Calculated properties

Ca2Zn3O5 (R-3m) / vdW-DF2 (remark: doubtful: it includes the strain energy of another functional's geometry) / formation energy from the elements -2.19 eV/atom
rhombohedral LaGaO3, +1.2% equibiaxial strain in (0001) / DFT (PBEsol) / computed bandgap energy 3.48 eV; vs measured: unstrained LaGaO3 (orthorhombic perovskite, Pnma): band gap = 4.4 eV
ordered Zr0.25Ti0.75B (No. 25) / LAK (remark: doubtful: it includes the strain energy of another functional's geometry) / formation energy from the elements -0.78 eV/atom
Al1 As2 In3 Sb2 (No. 35), uniaxial [010] strain of +1% / DFT (PBEsol) (remark: without LO-TO splitting) / top zone-centre optical mode 307 cm⁻¹
Al3 As4 Ga2 In1 Sb2 (No. 8) / hybrid DFT (HSE06) / computed bandgap energy 0.83 eV
B1 Ga2 In1 Sb4 (No. 6), +3% equibiaxial strain in (001) / DFT (PBEsol) / E_strained − E_unstrained 15.90 meV atom⁻¹ / mean in-plane stress (negative in compression) 3.007 GPa
Hf1 S6 Sn2 (No. 164) / HSE06+D3(BJ) / computed bandgap energy 1.82 eV
Cu1 Sc1 Se3 Zn1 (No. 8) / DFT (r2SCAN) (remark: doubtful) / hole effective mass m_h* harmonically averaged over directions 0.983 m₀
Hf1 Si6 W2 (No. 21) / AM05 / volume 14.0 A^3/atom
ordered HfS1.5Se0.5 (No. 12) / r2SCAN+D3(BJ) / mean distance d_avg of the 6 nearest atoms from the Hf site 2.573 Å
Ga2 In2 S1 Te3 (No. 156), -3% equibiaxial strain in (0001) / HSE06+D3(BJ) / computed lowest direct band-gap energy E_dir 1.437 eV / E_strained − E_unstrained 16.68 meV atom⁻¹ / mean in-plane stress (negative in compression) -3.137 GPa
Ba3 Lu2 O7 (No. 139), at p = 3 GPa / DFT (r2SCAN) / volume 16.2 A^3/atom